DFT results

Crystal  Space group  Theory  HSE06 BTE mean free path Λ50 at 50% thermal conductivity accumulation at 300 K [nm]  Fraction of the scattering of heat-carrying phonons arising from four-phonon (4ph) processes in an HSE06 Boltzmann transport calculation at 300 K [%]
CaFe2O4-type BaGd2O4  -  DFT-HSE06  25.4  7.3
KCaWReO8  P2/c  DFT-HSE06  2.5  22.4
GdCuO2  I41/amd  DFT-HSE06  77.0  8.9
SnWMo2O8  P-1  DFT-HSE06  87.0  2.1
Gd2HfO5  Cmcm  DFT-HSE06  58.0  4.8
CaRuO4  Pbcn  DFT-HSE06  10.7  9.5
FeCrO3  R-3  DFT-HSE06  59.1  4.8
LaCu2O4  C2/c  DFT-HSE06  72.0  3.0